Calculated properties

| crystal | symmetry | system | theory | volume per atom [Å³ per atom] |
|---|---|---|---|---|
| Y₂Ga₂AlN₅ | R3m | - | PBEsol | 13.7 |
| Sc₂HfTe₄ | Cmmm | -1% biaxial strain in the (001) plane | BEEF-vdW | 28.0 |